C24H40N2O4 (space group P-1) by r2SCAN+rVV10 → m_h* (22° from a) 8.4 m0, hole mass m_h at 4 degrees from [10−1] 24 m0, m_h* (17° from b*) 44 m0
Zr3Pt2In3 (space group P-62m) by r2SCAN → 4d orbital population per Zr atom (occupied states) 3.0, Zr 4d-band center vs. E_F (occupied states) -2.74 eV, 5d orbital population per Pt atom (occupied states) 8.8, Pt 5d-band center vs. E_F (occupied states) -4.29 eV, 5s orbital population per In atom (occupied states) 1.1, In 5s-band center vs. E_F (occupied states) -6.28 eV